{"compound": "Sc4SiTe4", "space_group": "I4/m", "method": "r2SCAN meta-GGA", "theoretical density [g/cm³]": 5.13, "energy of cohesion [eV atom⁻¹]": 4.35, "total DOS at the Fermi energy [per eV per atom]": 0.241}
{"compound": "Co₆AlSi", "space_group": "P4/mmm, #123", "method": "r2SCAN meta-GGA", "theoretical density [g/cm³]": 7.73, "formation energy ΔE_cp relative to the most competing phases [meV/atom]": 18, "energy of cohesion [eV atom⁻¹]": 4.82, "total DOS at the Fermi energy [per eV per atom]": 0.41}
{"compound": "BaB2C5H2", "space_group": "C2/m", "method": "r2SCAN meta-GGA", "theoretical density [g/cm³]": 2.64, "formation energy ΔE_cp relative to the most competing phases [meV/atom]": 101, "energy of cohesion [eV atom⁻¹]": 5.91, "total DOS at the Fermi energy [per eV per atom]": 0.00}
{"compound": "LiMgAl", "space_group": "Fddd, #70", "method": "r2SCAN meta-GGA", "theoretical density [g/cm³]": 1.56, "energy of cohesion [eV atom⁻¹]": 2.31, "total DOS at the Fermi energy [per eV per atom]": 0.271}
{"compound": "Ti₂W₂Au₂C₃", "space_group": "P3̄m1, #164", "method": "r2SCAN meta-GGA", "theoretical density [g/cm³]": 13.17, "energy of cohesion [eV atom⁻¹]": 6.53, "total DOS at the Fermi energy [per eV per atom]": 0.319}
{"compound": "Ba8Ta7O24", "space_group": "P-3m1", "method": "r2SCAN meta-GGA", "theoretical density [g/cm³]": 8.29, "formation energy ΔE_cp relative to the most competing phases [meV/atom]": 13, "energy of cohesion [eV atom⁻¹]": 6.85, "total DOS at the Fermi energy [per eV per atom]": 0.11}
{"compound": "Cs2Rb2BaSrTh2O8", "space_group": "P2", "method": "r2SCAN meta-GGA", "theoretical density [g/cm³]": 6.22, "formation energy ΔE_cp relative to the most competing phases [meV/atom]": -13, "energy of cohesion [eV atom⁻¹]": 5.36}
{"compound": "La₁₅Ni₉O₃₂", "space_group": "P1, #1", "method": "r²SCAN+U", "theoretical density [g/cm³]": 6.85, "formation energy ΔE_cp relative to the most competing phases [meV/atom]": 37, "total DOS at the Fermi energy [per eV per atom]": 0.02}
{"compound": "KBa₁₄GdSc₁₆O₄₀", "space_group": "Pm, #6", "method": "r2SCAN meta-GGA", "theoretical density [g/cm³]": 5.19, "formation energy ΔE_cp relative to the most competing phases [meV/atom]": 45, "energy of cohesion [eV atom⁻¹]": 6.34}
{"compound": "BaMn(SO₄)₂", "space_group": "P321, #150", "method": "r²SCAN+U", "theoretical density [g/cm³]": 3.69, "formation energy ΔE_cp relative to the most competing phases [meV/atom]": 18}
{"compound": "Nb₆In₃C₄", "space_group": "P6̄m2, #187", "method": "r2SCAN meta-GGA", "theoretical density [g/cm³]": 8.04, "energy of cohesion [eV atom⁻¹]": 6.41, "total DOS at the Fermi energy [per eV per atom]": 0.359}
{"compound": "L21 Fe₂NbGa", "method": "r²SCAN+rVV10", "theoretical density [g/cm³]": 8.51, "energy of cohesion [eV atom⁻¹]": 5.07, "total DOS at the Fermi energy [per eV per atom]": 0.395}